Calculated properties

Within r2SCAN meta-GGA, BaLaFeBiO6 [Cm] is found to have an average DOS within approximately ±0.4 eV of the Fermi level of 0.121 states/eV per atom, a spin polarisation in the vicinity of the Fermi level of -10.75 % and a largest local magnetic moment (spin contribution) of 3.823 Bohr magnetons. Within r2SCAN meta-GGA, LiGe₂As₃ [Imm2, No. 44] is found to have an average DOS within approximately ±0.4 eV of the Fermi level of 0.070 states/eV per atom, a shear modulus (VRH average) of 26.47 GPa, an E_VRH of 67.28 GPa, a Poisson's ratio (Voigt–Reuss–Hill average) of 0.271, a longitudinal wave velocity of the polycrystalline aggregate of 4.311 km s⁻¹ and a vt (polycrystal) of 2.416 km s⁻¹. Within r2SCAN meta-GGA, Ti2Hf3C3N2 [R3m] is found to have an average DOS within approximately ±0.4 eV of the Fermi level of 0.241 states/eV per atom. Within DFT (PBEsol), a neutral Si-on-Pd antisite (SiPd) in HfPd₂Si₂ [I4/mmm, No. 139] (supercell of 25 atoms) is found to have an average DOS within approximately ±0.4 eV of the Fermi level of 0.356 states/eV per atom. Within DFT (PBEsol), a neutral Si-on-Ge antisite (6-fold site) in ZrNi3Ge2Si2 [Pm] (32-atom cell) is found to have an average DOS within approximately ±0.4 eV of the Fermi level of 0.433 states/eV per atom. A Pb dopant on a Sn site (PbSn) (6-fold site) in SrRuSn₃ [I4mm, No. 107] (1-in-15 replacement) was studied in r2SCAN meta-GGA (remark: doubtful: the cells may differ in a second way, such as a distortion that only some of them made, so their differences needn't come from the stated change), where its average DOS within approximately ±0.4 eV of the Fermi level equals 0.565 states/eV per atom. A neutral Ta monovacancy (VTa) (next to 4 Mo and 4 Ta) in Ta₃Mo [Fm-3m, No. 225] (supercell of 32 atoms) was studied in r2SCAN+rVV10, where its average DOS within approximately ±0.4 eV of the Fermi level equals 0.977 states/eV per atom. TaNbCN [P3m1, No. 156] was studied in r2SCAN+rVV10, where its average DOS within approximately ±0.4 eV of the Fermi level equals 0.361 states/eV per atom. Within DFT (PBEsol), Au substituting for Pd in ScZr2PdCu2Al3 [Amm2] (1 in 4) is found to have an average DOS within approximately ±0.4 eV of the Fermi level of 0.629 states/eV per atom. Ni₆In₂SnSb [P-6m2, No. 187] was studied in AM05, where its average DOS within approximately ±0.4 eV of the Fermi level equals 0.646 states/eV per atom. A Cu dopant on a Mn site (CuMn) in manganese monoboride (MnB) [Cmcm, No. 63] (1-in-12 replacement) was studied in r2SCAN meta-GGA, where its average DOS within approximately ±0.4 eV of the Fermi level equals 0.354 states/eV per atom, its spin polarisation in the vicinity of the Fermi level equals 3.31 %, its net spin magnetic moment per cell equals 23.19 Bohr magnetons and its largest local magnetic moment (spin contribution) equals 2.350 Bohr magnetons. A neutral Cu-on-Al antisite (8-fold site) in ScTiCu4Al2 [P4/mmm] (32-atom cell) was studied in DFT (PBEsol), where its average DOS within approximately ±0.4 eV of the Fermi level equals 0.373 states/eV per atom. Within r2SCAN+D3(BJ)-ATM, Ta₂PdS₆ [C2/m, No. 12] is found to have an average DOS within approximately ±0.4 eV of the Fermi level of 0.096 states/eV per atom. Within DFT-LDA, a Bi dopant on a Se site (Bi_Se) in 1T-vanadium(IV) selenide [P-3m1, No. 164] (1-in-18 replacement) (remark: doubtful: the cells may differ in a second way, such as a distortion that only some of them made, so their differences needn't come from the stated change) is found to have an average DOS within approximately ±0.4 eV of the Fermi level of 0.720 states/eV per atom, a spin polarisation in the vicinity of the Fermi level of 12.86 %, a net spin magnetic moment per cell of 6.823 Bohr magnetons and a largest local magnetic moment (spin contribution) of 1.089 Bohr magnetons. A neutral Au vacancy in Y2Au2In [P4/mbm] (30-atom cell) was studied in HSE06 hybrid DFT, where its average DOS within approximately ±0.4 eV of the Fermi level equals 0.518 states/eV per atom. Within WC, an Ag dopant on a Pd site (AgPd) in Ti₂PdIn [P4/mmm, No. 123] (1-in-8 replacement) is found to have an average DOS within approximately ±0.4 eV of the Fermi level of 1.189 states/eV per atom. Within GFN1-xTB (tight binding), Ti₄CO₅ [P-1, No. 2] is found to have an average DOS within approximately ±0.4 eV of the Fermi level of 1.386 states/eV per atom. Within DFT (PBEsol), Cd substituting for Al in Ca2AlO4 [I4/mmm] (1 in 5) is found to have an average DOS within approximately ±0.4 eV of the Fermi level of 0.544 states/eV per atom. SrPdAg4 [F-43m] was studied in SOGGA, where its average DOS within approximately ±0.4 eV of the Fermi level equals 0.306 states/eV per atom. Within r2SCAN meta-GGA, Ba3Al2Bi4 [C2/m] is found to have an average DOS within approximately ±0.4 eV of the Fermi level of 0.144 states/eV per atom. A15 Nb₃Ir was studied in mBEEF, where its average DOS within approximately ±0.4 eV of the Fermi level equals 0.705 states/eV per atom. A neutral Mo monovacancy (VMo) in Nb₂MoCN₂ [P3m1, No. 156] (supercell of 24 atoms) was studied in r2SCAN meta-GGA, where its average DOS within approximately ±0.4 eV of the Fermi level equals 0.365 states/eV per atom. Within MS1, a Mg dopant on an In site (MgIn) (9-fold site) in Ni₂AgIn [P-6m2, No. 187] (1-in-9 replacement) is found to have an average DOS within approximately ±0.4 eV of the Fermi level of 0.957 states/eV per atom. Within DFT (PBEsol), Ga substituting for Si (3-fold site) in Yb3Si5 [P31m] (1 in 15) is found to have an average DOS within approximately ±0.4 eV of the Fermi level of 3.195 states/eV per atom.